Computed values

According to SevenNet-l3i5 (machine-learned potential), BaCu2In (space group Pmma) has a V/N of 24 Å3/atom.
At the LDA level, SnZrS3Se (space group Cm) shows a near-Fermi-level density of states (DOS, window half-width ≈ 0.2 eV) of 0.174 states/eV per atom.